bare Ge(100), with buckled dimers (p(2×2)), surface Ge atom (bonded to 3 Ge, and to C of the adsorbate; 0.4 Å below the adsorbate-free surface's top heavy atom) beside intact adsorbed hexafluorobutadiene, coverage 0.78 per nm²; r²SCAN ΔSCF on r²SCAN+rVV10 geometries (remark: its lab check passed, but had no case like this; a 3p hole stands in for the 3d one); E$_{B}$(Ge 3d5/2) (adsorbate-free surface E$_{vac}$ = 0, calibrated to one experimental line) 33.53 eV; Ge 3d5/2 chemical shift referenced to the substrate's own Ge 3d5/2 line -0.27 eV; initial-state contribution to the Ge 3d5/2 core-level shift relative to the substrate peak -0.39 eV; Ge 3d5/2 final-state shift vs. the substrate line 0.12 eV